Calculations on a surface Al atom (bonded to 5 O, and to Cl of the adsorbate; 1.6 Å below the adsorbate-free surface's top heavy atom) beside reacted HCl (split into Cl (on Al) and H (on O)) on OH-terminated α-Al₂O₃(11̄02) with terminal and bridging OH densities of 4.1 and 4.1 nm⁻², respectively (at a coverage of 0.82/nm²) with r2SCAN+rVV10 (remark: other products may be lower) yield an Al-O bond length (min) of 1.84 angstrom, a max. Al-O bond distance of 2.07 angstrom and an Al–Cl bond length to the adsorbate of 2.25 angstrom.